According to r²SCAN, Co5Ni3Al18 (Cm) has an electron occupation of the 3d subshell per cobalt atom of 8.1, a DOS-weighted average of E − EF over occupied Co 3d states of -1.97 eV, an electron occupation of the 3d subshell per nickel atom of 8.9, a DOS-weighted average of E − EF over occupied Ni 3d states of -2.69 eV, an electron occupation of the 3p subshell per aluminum atom of 2.2 and a DOS-weighted average of E − EF over occupied Al 3p states of -4.25 eV.
At the r2SCAN+rVV10 level, Al2Si2O5(OH)4 (Cc) shows an electron occupation of the 2p subshell per oxygen atom of 5.1 and a centre of gravity of the occupied O 2p states with respect to the top of the valence band of -2.92 eV.
According to r2SCAN+U+rVV10, KMnRhCl6 (No. 149) has an electron occupation of the 3p subshell per potassium atom of 6.0, a centre of gravity of the occupied K 3p states with respect to the top of the valence band of -12.26 eV, an electron occupation of the 3d subshell per manganese atom of 5.2, a centre of gravity of the occupied Mn 3d states with respect to the top of the valence band of -2.76 eV, an electron occupation of the 4d subshell per rhodium atom of 7.6 and a centre of gravity of the occupied Rh 4d states with respect to the top of the valence band of -2.12 eV.
At the r²SCAN level, Mn2Sb3 (No. 167) shows an electron occupation of the 3d subshell per manganese atom of 5.6, a DOS-weighted average of E − EF over occupied Mn 3d states of -3.15 eV, an electron occupation of the 5s subshell per antimony atom of 1.8, a DOS-weighted average of E − EF over occupied Sb 5s states of -9.42 eV, an electron occupation of the 5p subshell per antimony atom of 3.6 and a DOS-weighted average of E − EF over occupied Sb 5p states of -2.90 eV.